Calculated properties

the gas-phase ion-pair formation e⁻ + SiF2(NHtBu) → SiF2⁻ + NHtBu⁺ (rearranged) + e⁻ by ωB97M-V//ωB97X-D3(BJ) (remark: not checked against measurements) -> thermodynamic threshold (T = 0 K) 6.87 eV
dissociative electron capture by gaseous B(SiH₃)Cl₂ to give B(SiH₃)Cl + Cl⁻ by B2GP-PLYP-D3(BJ)//ωB97X-D3(BJ) (remark: not checked against measurements) -> thermodynamic threshold (T = 0 K) 1.49 eV
dissociative electron capture by gaseous CHF₂CF₂CH₂F to give CHF₂CF₂CH₂ + F⁻, parent molecule: 1,1,2,2,3-pentafluoropropane by ωB97M-V//ωB97X-D3(BJ) (remark: not checked against measurements) -> thermodynamic threshold (T = 0 K) 1.37 eV
gas-phase ion-pair formation e⁻ + Sc(MeCp)2 → Sc(MeCp)⁺ + MeCp⁻ + e⁻ by B2GP-PLYP-D3(BJ)//ωB97X-D3(BJ) (remark: not checked against measurements) -> thermodynamic threshold (T = 0 K) 8.32 eV
the gas-phase dissociative electron attachment e⁻ + GeH3(SiH3) → GeH2(SiH3) + H⁻ by CCSD(T)//ωB97X-D3(BJ) (remark: not checked against measurements) -> thermodynamic threshold (T = 0 K) 2.76 eV
gas-phase dissociative ionization e⁻ + TiCl3(SMe) → TiCl2(SMe)⁺ (rearranged) + Cl + 2 e⁻ by B2GP-PLYP-D3(BJ)//ωB97X-D3(BJ) (remark: not checked against measurements) -> thermodynamic threshold (T = 0 K) 12.12 eV
dissociative (e,2e) reaction of gas-phase BiF₂ leading to neutral BiF and the F⁺ ion by CCSD(T)//ωB97X-D3(BJ) (remark: not checked against measurements) -> thermodynamic threshold (T = 0 K) 21.11 eV
gas-phase dissociative electron attachment e⁻ + SiHMe(OEt) → SiMe(OEt)⁻ + H by CCSD(T)//ωB97X-D3(BJ) (remark: not checked against measurements) -> thermodynamic threshold (T = 0 K) 2.15 eV
the gas-phase ion-pair formation e⁻ + GeOCl2 → GeCl2⁺ + O⁻ + e⁻ by PBE0-D3(BJ)//ωB97X-D3(BJ) (remark: not checked against measurements) -> thermodynamic threshold (T = 0 K) 11.85 eV
the gas-phase dissociative electron attachment e⁻ + COF2 → FCO + F⁻ by PBE0-D3(BJ)//ωB97X-D3(BJ) (remark: not checked against measurements) -> thermodynamic threshold (T = 0 K) 1.94 eV
the gas-phase dissociative electron attachment e⁻ + Cr(OH)2 → Cr(OH)⁻ + OH by B2GP-PLYP-D3(BJ)//ωB97X-D3(BJ) (remark: not checked against measurements) -> thermodynamic threshold (T = 0 K) 3.49 eV
dissociative electron capture by gaseous CH₂OH to give HCHO + H⁻, parent molecule: hydroxymethyl radical by PBE0-D3(BJ)//ωB97X-D3(BJ) (remark: not checked against measurements) -> thermodynamic threshold (T = 0 K) 0.77 eV
the gas-phase ion-pair formation e⁻ + SnMeF2 → SnMeF⁺ + F⁻ + e⁻ by r2SCAN-D4//ωB97X-D3(BJ) (remark: not checked against measurements) -> thermodynamic threshold (T = 0 K) 8.99 eV
the gas-phase dissociative ionization e⁻ + SiH3(OH) → SiH2(OH)⁺ + H + 2 e⁻ by r2SCAN-D4//ωB97X-D3(BJ) (remark: not checked against measurements) -> thermodynamic threshold (T = 0 K) 11.20 eV
formation of F⁻ and neutral GaF₂(py) by DEA to GaF₃(py) in the gas phase, py: pyridine by B2GP-PLYP-D3(BJ)//ωB97X-D3(BJ) (remark: not checked against measurements) -> thermodynamic threshold (T = 0 K) 2.35 eV
gas-phase dissociative ionization e⁻ + NiCl2(NCMe) → NiCl2⁺ + MeCN + 2 e⁻, NCMe: acetonitrile by PBE0-D3(BJ)//ωB97X-D3(BJ) (remark: not checked against measurements; a ground state's spin is unsure) -> thermodynamic threshold (T = 0 K) 12.19 eV
gas-phase dissociative ionization e⁻ + MoCpCl(CO)3 → MoCp(CO)3 + Cl⁺ + 2 e⁻ by PBE0-D3(BJ)//ωB97X-D3(BJ) (remark: not checked against measurements) -> thermodynamic threshold (T = 0 K) 16.05 eV
dissociative electron capture by gaseous HfCl₃(OSiH₃) to give HfCl₂(OSiH₃) + Cl⁻ by r2SCAN-D4//ωB97X-D3(BJ) (remark: not checked against measurements) -> thermodynamic threshold (T = 0 K) 1.71 eV
H⁻ formation from gaseous SnH₂(NH₃) by electron-induced ion-pair dissociation, leaving SnH(NH₃)⁺ by r2SCAN-D4//ωB97X-D3(BJ) (remark: not checked against measurements) -> thermodynamic threshold (T = 0 K) 8.24 eV
gas-phase ion-pair formation e⁻ + GaMe2(SH) → GaMe(SH)⁺ + CH3⁻ + e⁻ by CCSD(T)//ωB97X-D3(BJ) (remark: not checked against measurements) -> thermodynamic threshold (T = 0 K) 9.80 eV
the gas-phase dissociative ionization e⁻ + Zn(OH)(hfac) → Zn(hfac) + OH⁺ + 2 e⁻, hfac: hexafluoroacetylacetonato by ωB97M-V//ωB97X-D3(BJ) (remark: not checked against measurements) -> thermodynamic threshold (T = 0 K) 17.08 eV
the gas-phase dissociative ionization e⁻ + SiH2FI → SiH2I⁺ + F + 2 e⁻ by ωB97M-V//ωB97X-D3(BJ) (remark: not checked against measurements) -> thermodynamic threshold (T = 0 K) 13.99 eV
gas-phase ion-pair process e⁻ + HNO₃ → NO₂⁺ + OH⁻ + e⁻, parent molecule: nitric acid by CCSD(T)//ωB97X-D3(BJ) (remark: not checked against measurements) -> thermodynamic threshold (T = 0 K) 9.78 eV
gas-phase ion-pair formation e⁻ + Cu(allyl)2 → Cu(allyl)⁺ + allyl⁻ + e⁻ by r2SCAN-D4//ωB97X-D3(BJ) (remark: not checked against measurements) -> thermodynamic threshold (T = 0 K) 8.76 eV
the gas-phase ion-pair formation e⁻ + InMe(NiPr2) → InMe⁻ + NiPr2⁺ (rearranged) + e⁻ by r2SCAN-D4//ωB97X-D3(BJ) (remark: not checked against measurements) -> thermodynamic threshold (T = 0 K) 5.99 eV
gas-phase dissociative ionization e⁻ + GeH3(OiPr) → GeH3⁺ + OiPr + 2 e⁻ by PBE0-D3(BJ)//ωB97X-D3(BJ) (remark: not checked against measurements) -> thermodynamic threshold (T = 0 K) 11.57 eV
ionizing collision of an electron with a free MgI molecule yielding Mg + I⁺ + 2e by r2SCAN-D4//ωB97X-D3(BJ) (remark: not checked against measurements) -> thermodynamic threshold (T = 0 K) 12.61 eV
the gas-phase dissociative electron attachment e⁻ + TaF5(CO) → TaF4(CO)⁻ + F by ωB97M-V//ωB97X-D3(BJ) (remark: not checked against measurements) -> thermodynamic threshold (T = 0 K) 3.77 eV
the gas-phase ion-pair formation e⁻ + GeCl2Br2 → GeCl2Br⁺ + Br⁻ + e⁻ by r2SCAN-D4//ωB97X-D3(BJ) (remark: not checked against measurements) -> thermodynamic threshold (T = 0 K) 8.20 eV
F⁻ formation from gaseous SnF₄(PH₃) by electron-induced ion-pair dissociation, leaving SnF₃(PH₃)⁺ by r2SCAN-D4//ωB97X-D3(BJ) (remark: not checked against measurements) -> thermodynamic threshold (T = 0 K) 9.12 eV
the gas-phase ion-pair formation e⁻ + Zn(NEt2)2 → Zn(NEt2)⁻ + NEt2⁺ (rearranged) + e⁻ by r2SCAN-D4//ωB97X-D3(BJ) (remark: not checked against measurements) -> thermodynamic threshold (T = 0 K) 6.93 eV
the gas-phase dissociative electron attachment e⁻ + BEt3 → BEt2⁻ + C2H5 by ωB97M-V//ωB97X-D3(BJ) (remark: not checked against measurements) -> thermodynamic threshold (T = 0 K) 4.04 eV